DFT results

Calculations on monoclinic HgOsO4 [C2/c, no. 15] with r²SCAN+rVV10 yield a mean Bader basin volume (Hg) of 29.3 Å³, a mean Bader basin volume (Os) of 11.8 Å³ and a mean Bader basin volume (O) of 16.8 Å³.
With r²SCAN, we obtain for orthorhombic LaCo3 [Pmmn, no. 59] a mean Bader basin volume (La) of 23.8 Å³ and a mean Bader basin volume (Co) of 16.1 Å³.
Calculations on Li5Nb6O18 [P1] with r²SCAN yield a mean Bader basin volume (Li) of 3.1 Å³, a mean Bader basin volume (Nb) of 9.1 Å³ and a mean Bader basin volume (O) of 13.9 Å³.
With r²SCAN, we obtain for monoclinic Mg3Cu4Zn2 [C2/m, no. 12] a mean Bader basin volume (Mg) of 6.3 Å³, a mean Bader basin volume (Cu) of 18.8 Å³ and a mean Bader basin volume (Zn) of 18.5 Å³.
With r²SCAN, we obtain for tetragonal SrYIn2 [P4/mmm, no. 123] a mean Bader basin volume (Sr) of 21.6 Å³, a mean Bader basin volume (Y) of 18.9 Å³ and a mean Bader basin volume (In) of 39.2 Å³.
Calculations on hollandite-type KIr4O8 [C2/m, no. 12] with r²SCAN yield a mean Bader basin volume (K) of 20.2 Å³, a mean Bader basin volume (Ir) of 13.1 Å³ and a mean Bader basin volume (O) of 11.2 Å³.
With r²SCAN+rVV10, we obtain for trigonal Tl2PtAs2S6 [P-3, no. 147] a mean Bader basin volume (Tl) of 28.6 Å³, a mean Bader basin volume (Pt) of 15.8 Å³, a mean Bader basin volume (As) of 17.9 Å³ and a mean Bader basin volume (S) of 24.7 Å³.
With r²SCAN+rVV10, we obtain for LiRuCl6 [C2/m] a mean Bader basin volume (Li) of 3.6 Å³, a mean Bader basin volume (Ru) of 11.8 Å³ and a mean Bader basin volume (Cl) of 27.4 Å³.
With r²SCAN, we obtain for monoclinic MgHf5N6 [C2/m, no. 12] a mean Bader basin volume (Mg) of 4.6 Å³, a mean Bader basin volume (Hf) of 11.0 Å³ and a mean Bader basin volume (N) of 12.8 Å³.
Calculations on tetragonal La2IrPd3Si4 [P-4m2, no. 115] with r²SCAN yield a mean Bader basin volume (La) of 20.4 Å³, a mean Bader basin volume (Ir) of 23.0 Å³, a mean Bader basin volume (Pd) of 19.8 Å³ and a mean Bader basin volume (Si) of 14.5 Å³.
With r²SCAN+rVV10, we obtain for monoclinic C12H6N4O2Zn [Pc, no. 7] a mean Bader basin volume (Zn) of 10.5 Å³, a mean Bader basin volume (C) of 9.9 Å³, a mean Bader basin volume (O) of 15.5 Å³, a mean Bader basin volume (N) of 13.5 Å³ and a mean Bader basin volume (H) of 6.6 Å³.
Calculations on trigonal Ca2Ga6Al [P-3m1, no. 164] with r²SCAN yield a mean Bader basin volume (Ca) of 14.2 Å³, a mean Bader basin volume (Ga) of 22.3 Å³ and a mean Bader basin volume (Al) of 13.3 Å³.